Calculated properties

Within r²SCAN, ordered Hf0.5Zr0.5Ir (space group Cmcm, #63) is found to have a density of states at the Fermi level with spin-orbit coupling of 0.33 per eV per atom and an E_coh with spin-orbit coupling of 7.13 eV atom⁻¹. Within r²SCAN, Au1 Si2 Ti1 (space group Cmcm, #63) is found to have a density of states at the Fermi level with spin-orbit coupling of 0.47 per eV per atom. Within r²SCAN, Ni1 Pt2 Zn1 (space group I4/mmm, #139) is found to have a density of states at the Fermi level with spin-orbit coupling of 0.64 per eV per atom and an E_coh with spin-orbit coupling of 4.44 eV atom⁻¹. Ca1 Ge3 Pt1 (space group I4mm, #107) was studied in r²SCAN, where its density of states at the Fermi level with spin-orbit coupling equals 0.27 per eV per atom. Ga1 N2 Sn1 V4 (space group P-6m2, #187) was studied in r²SCAN, where its density of states at the Fermi level with spin-orbit coupling equals 0.51 per eV per atom. CoPtSn4 (space group R-3m) was studied in r²SCAN, where its density of states at the Fermi level with spin-orbit coupling equals 0.25 per eV per atom. Within r²SCAN, Hf1 Pt1 Zr2 (space group P4/mmm, #123) is found to have a density of states at the Fermi level with spin-orbit coupling of 0.89 per eV per atom and an E_coh with spin-orbit coupling of 6.13 eV atom⁻¹. In1 La2 Pd4 Sb3 (space group P-4m2, #115) was studied in r²SCAN, where its density of states at the Fermi level with spin-orbit coupling equals 0.38 per eV per atom. Within r²SCAN, ordered Ba0.5Sr0.5Au5 (space group Pmmm, #47) is found to have a density of states at the Fermi level with spin-orbit coupling of 0.40 per eV per atom. Gd2Ir2Be (space group Immm) was studied in r²SCAN, where its density of states at the Fermi level with spin-orbit coupling equals 0.44 per eV per atom. Within r2SCAN+rVV10, rhenium(V) bromide (space group P-1, #2) is found to have a density of states at the Fermi level with spin-orbit coupling of 0.50 per eV per atom. As3 La8 Se1 Te4 (space group R-3m, #166) was studied in r2SCAN+rVV10, where its density of states at the Fermi level with spin-orbit coupling equals 0.41 per eV per atom. Ge1 Mn2 W1 (space group Pmmm, #47) was studied in r²SCAN, where its density of states at the Fermi level with spin-orbit coupling equals 0.48 per eV per atom. Au12 Ba2 Pt5 (space group R-3m, #166) was studied in r²SCAN, where its density of states at the Fermi level with spin-orbit coupling equals 0.43 per eV per atom. Within r²SCAN, Ga1 Pt6 Ta1 (space group P4/mmm, #123) is found to have a density of states at the Fermi level with spin-orbit coupling of 0.17 per eV per atom. Within r²SCAN, Au2 Bi1 Pd5 (space group I4/mmm, #139) is found to have a density of states at the Fermi level with spin-orbit coupling of 0.53 per eV per atom. Within r²SCAN, Fe3Ni4Pt (space group Pmma) is found to have a density of states at the Fermi level with spin-orbit coupling of 0.53 per eV per atom and an E_coh with spin-orbit coupling of 4.79 eV atom⁻¹. Ca2 Ga3 Ir2 Zn1 (space group Cm, #8) was studied in r²SCAN, where its density of states at the Fermi level with spin-orbit coupling equals 0.47 per eV per atom. La1 Mg1 Pt1 Zn2 (space group Imm2, #44) was studied in r²SCAN, where its density of states at the Fermi level with spin-orbit coupling equals 0.57 per eV per atom and its E_coh with spin-orbit coupling equals 3.36 eV atom⁻¹. Au1 Rh2 Ti3 (space group P4/mmm, #123) was studied in r²SCAN, where its density of states at the Fermi level with spin-orbit coupling equals 0.75 per eV per atom. Within r²SCAN, Ca2 Ir4 Si3 Zn1 (space group P-4m2, #115) is found to have a density of states at the Fermi level with spin-orbit coupling of 0.32 per eV per atom and an E_coh with spin-orbit coupling of 5.37 eV atom⁻¹. Within r2SCAN+rVV10, Bi2 Fr2 Pb1 (space group C2/m, #12) is found to have a density of states at the Fermi level with spin-orbit coupling of 0.11 per eV per atom. Within r²SCAN, Hf1 Mg1 Pt2 (space group Cmcm, #63) is found to have a density of states at the Fermi level with spin-orbit coupling of 0.49 per eV per atom and an E_coh with spin-orbit coupling of 5.52 eV atom⁻¹. La1 O1 Sb1 (space group I4/mmm, #139) was studied in r²SCAN, where its density of states at the Fermi level with spin-orbit coupling equals 0.20 per eV per atom.